Task: estimate the r2SCAN+SOC result for a neutral Si-on-Pd antisite (Si_Pd) in Hf3PdNiSi3 (Amm2, #38) (calculated in a cell of 48 atoms).
Answer: density of states within about 0.4 eV of the Fermi level 0.396 states/eV per atom

Task: estimate the DFT-r2SCAN result for Fe substituting for Mn in MnRh2Sb (I4/mmm) (1 in 8).
Answer: density of states within about 0.4 eV of the Fermi level 0.374 states/eV per atom, spin polarisation near the Fermi level 7.12 %, net spin moment of the cell 35.24 μB and largest spin moment on one atom 4.057 μB

Q: What does optB88-vdW give for a neutral missing Y atom (v_Y) (6-fold site) in Y4Ir4Ga (C2/m, #12) (calculated in a cell of 27 atoms)?
A: The density of states within about 0.4 eV of the Fermi level is 0.613 states/eV per atom.

Q: What does GFN1-xTB (tight binding) give for Cl substituting for S in Zr2S (P-3m1) (1 in 9)?
A: The density of states within about 0.4 eV of the Fermi level is 4.188 states/eV per atom.

Q: What does BEEF-vdW give for Hg on the Cd site (Hg_Cd) in PrNi4Cd (F-43m, #216) (1 in every 4 substituted)?
A: The density of states within about 0.4 eV of the Fermi level is 2.810 states/eV per atom, the net spin moment of the cell is 0.012 μB and the largest spin moment on one atom is 0.015 μB.

Q: What does HSE12s give for a neutral Sn-on-Zn antisite (Sn_Zn) in ordered Ba0.5Ca0.5ZnSn (P-3m1, #164) (calculated in a cell of 24 atoms)?
A: The density of states within about 0.4 eV of the Fermi level is 0.179 states/eV per atom.

Task: estimate the DFT-HSE06 result for B on the C site (B_C) in Mg2Sc6C (Fm-3m, #225) (1 in every 4 substituted).
Answer: density of states within about 0.4 eV of the Fermi level 0.682 states/eV per atom

Task: estimate the r2SCAN+SOC result for a neutral Sn interstitial in Ba2AgZn3Sn4 (P-4m2) (30-atom cell).
Answer: density of states within about 0.4 eV of the Fermi level 0.263 states/eV per atom

Task: estimate the DFT-r2SCAN result for Sc2PdPt8Bi (Cm, #8) (short dopant–dopant distance).
Answer: density of states within about 0.4 eV of the Fermi level 0.489 states/eV per atom and interaction energy of the pair (negative for attraction) -0.284 eV

Task: estimate the DFT-HSE06 result for Si6C5Ge (Pm, #6).
Answer: density of states within about 0.4 eV of the Fermi level 0.066 states/eV per atom

Q: What does r2SCAN+SOC give for a neutral missing Se atom (v_Se) in Bi3Se3O (P6_3/m, #176) (calculated in a cell of 28 atoms)?
A: The density of states within about 0.4 eV of the Fermi level is 0.274 states/eV per atom.

Task: estimate the rMS-RPBEl result for Co5Ag3 (P3m1, #156).
Answer: density of states within about 0.4 eV of the Fermi level 0.767 states/eV per atom, spin polarisation near the Fermi level -62.66 % and largest spin moment on one atom 1.978 μB